HSE06 hybrid DFT predicts that Hf2NbGe [P4/mmm, no. 123] has a density of electronic states g(E) within roughly 0.2 eV on either side of the Fermi level of 0.526 states/eV per atom and a ⟨v_F⟩ of 4.334 10⁵ m/s.

GGA-PBEsol predicts that BaSr2Tl3S3Cl3 [Cm, no. 8] (-2% isotropic strain within the (001) plane) has a static dielectric constant of 10.2.

GFN1-xTB (tight binding) predicts that Si7C [I-42m] (at 5 GPa) has an average volume per atom of 18.0 Å³/atom.

PET-OMat-S (machine-learned potential) predicts that Hf2ZrAgN [P4/mmm] has a bulk modulus B_0 of 156 GPa.

GAM gives Pd2AgAs [Fm-3m] (on the lattice of Pd2AgSb) a density of electronic states g(E) within roughly 0.2 eV on either side of the Fermi level of 0.479 states/eV per atom and a ⟨v_F⟩ of 5.736 10⁵ m/s.

DD-r2SCANH gives K3TlIn2I6 [Cm, no. 8] a calculated energy gap of 4.06 eV.

DFT-LDA predicts that PbCdSeTe [R3m, no. 160] (remark: without LO-TO splitting) has a highest optical phonon frequency at Γ of 136 cm^-1.

r2SCAN meta-GGA gives La2Cu4ZnHg3 [C222, no. 21] a S-wave velocity of the polycrystalline material of 1.400 km/s and an elastic-constant Debye temperature T_D of 172.8 K.